First-principles data

anhydrite (CaSO4) [Cmcm], Y substituting for Ca, 1 in 8 by PBEsol => ΔE_sub 2.50 eV